DFT results

| compound | space group | case | theory | strain energy Es [meV atom⁻¹] | mean in-plane stress σ∥ (positive = tensile) [GPa] |
|---|---|---|---|---|---|
| LaNbSe4 | I41/a | -1% biaxial strain in the (001) plane | PBE | 1.353 | -0.698 |